First-principles data

crystal  space group  theory  result
CrO(PO4)  Cc  r²SCAN+U  shear modulus 39.9 GPa; Young's modulus 97.1 GPa; Poisson ratio 0.22; density 3.35 g/cm³; hydrostatic bulk modulus 39.7 GPa; universal anisotropy index 3.4
Gd₂Ir₂O₇ (gadolinium iridate)  Fd3̄m  r²SCAN  density 10 g/cm³